At the r²SCAN+D4 level, S18Cl2 [C2] shows a formation enthalpy of 0.00 eV atom⁻¹.
At the r2SCAN level, Zr6MnBi2 [P-62m] shows a largest local moment of 3.02 μB, a μ_0M of 0.00 T, an absolute DOS spin polarization at E_F of 0.0 % and an energy advantage of parallel spin alignment over the best alternative arrangement of -15 meV per magnetic atom.
According to r2SCAN, SrGaGeH [P3m1] has a calculated band gap of 0.86 eV.
According to r2SCAN, Y2Re2O7 [Fd-3m] has a formation enthalpy of -2.63 eV atom⁻¹.